| crystal | system | theory | remark | initial-state contribution to the Ga 1s binding energy shift from the average over Ga atoms in the defect-free film [eV] | initial-state Ga 1s core-level shift (CLS) from the same atom's binding energy in the pristine structure [eV] |
|---|---|---|---|---|---|
| amorphous Ga-Zn oxide (Ga:Zn = 1:1) | Ga atom (bonded to 4 O; 2.44 Å from the defect) at an O vacancy (charge +2; the missing O was bonded to 2 Ga and 1 Zn; nearest metals Ga at 2.0 Å, Ga at 2.4 Å, Zn at 2.7 Å, Ga at 3.5 Å and Ga at 3.7 Å) | DFT-r2SCAN | not checked against measurements; a learned potential made the glass; without the cell's charged background, about 0.2 eV higher per unit of positive charge; with the core hole its sign may differ | 0.40 | 0.19 |
| amorphous Ga-Zn-O with Ga:Zn = 2:1 | Ga atom (bonded to 4 O; 3.20 Å from the defect) at an O vacancy (charge +2; the missing O was bonded to 2 Ga and 1 Zn; nearest metals Zn at 2.6 Å, Zn at 3.0 Å, Ga at 3.1 Å, Ga at 3.2 Å and Ga at 3.6 Å) | DFT-r2SCAN | not checked against measurements; a learned potential made the glass; without the cell's charged background, about 0.2 eV higher per unit of positive charge; with the core hole its sign may differ | 0.38 | 0.04 |